First-principles data

1. cubic PbS(100) on cubic InAs(110), lattice match 2: r2SCAN+rVV10 with HSE06 band edges valence offset (film less substrate) -0.142 eV, conduction offset (film less substrate) 0.0102 eV
2. orthorhombic InVO₄(010) on trigonal AgScSe₂(101̄0): r2SCAN+rVV10 with HSE06 band edges valence offset (film less substrate) -2.78 eV, conduction offset (film less substrate) 0.518 eV
3. rhombohedral Al₂O₃(0001) on rhombohedral NaBiO₃(0001): r2SCAN+rVV10 with HSE06 band edges valence offset (film less substrate) 1.26 eV, conduction offset (film less substrate) 6.83 eV
4. hexagonal AlN(0001)B on SiC(111)A [F4̄3m], lattice match 2: r2SCAN+rVV10 with HSE06 band edges valence offset (film less substrate) -2.38 eV, conduction offset (film less substrate) 1.04 eV [experiment: the interface of AlN with SiC: valence band offset 1.4 eV (in size, (0001) face); the interface of SiC with AlN: conduction band offset 1.7 eV (AlN's edge is the higher, SiC is the 4H polytype)]
5. cubic SrCl₂(110) on orthorhombic Si₂CN₄(100): r2SCAN+rVV10 with HSE06 band edges valence offset (film less substrate) -1.40 eV, conduction offset (film less substrate) -0.522 eV
6. F-43m ZnTe(110) on Fm-3m Na2Te(110): r2SCAN+rVV10 with HSE06 band edges valence offset (film less substrate) 0.867 eV, conduction offset (film less substrate) 0.181 eV
7. cubic NaCl(100) on cubic Na₂S(111): r2SCAN+rVV10 with HSE06 band edges valence offset (film less substrate) -2.55 eV, conduction offset (film less substrate) 0.551 eV
8. Fm-3m KBr(100) on P-4m2 CdZnTe2(001) [zincblende (100)], fit 2: r2SCAN+rVV10 with HSE06 band edges valence offset (film less substrate) -2.30 eV, conduction offset (film less substrate) 1.69 eV
9. F-43m GaSb(110) on Cmcm BaPdS2(110): r2SCAN+rVV10 with HSE06 band edges valence offset (film less substrate) 0.885 eV, conduction offset (film less substrate) 0.297 eV
10. cubic SrF₂(110) on orthorhombic CaPtO₃(110): r2SCAN+rVV10 with HSE06 band edges valence offset (film less substrate) -3.92 eV, conduction offset (film less substrate) 2.04 eV
11. cubic BaO(100) on tetragonal In₂S₃(001): r2SCAN+rVV10 with HSE06 band edges valence offset (film less substrate) -0.936 eV, conduction offset (film less substrate) 0.359 eV
12. cubic BaO(100) on orthorhombic Na₃AgO₂(001): r2SCAN+rVV10 with HSE06 band edges valence offset (film less substrate) -0.405 eV, conduction offset (film less substrate) 0.527 eV
13. tetragonal SnO(001) on tetragonal CuBSe₂(101): r2SCAN+rVV10 with HSE06 band edges valence offset (film less substrate) 0.363 eV, conduction offset (film less substrate) -1.74 eV
14. Fm-3m KCl(100) on Fm-3m KI(100): r2SCAN+rVV10 with HSE06 band edges valence offset (film less substrate) -1.77 eV, conduction offset (film less substrate) 0.110 eV
15. hexagonal AlN(112̄0) on orthorhombic SrCO₃(101): r2SCAN+rVV10 with HSE06 band edges valence offset (film less substrate) 2.11 eV, conduction offset (film less substrate) 1.36 eV
16. P63mc BeO(10-10) on I-42d ZnCN2(100): r2SCAN+rVV10 with HSE06 band edges valence offset (film less substrate) -1.16 eV, conduction offset (film less substrate) 3.51 eV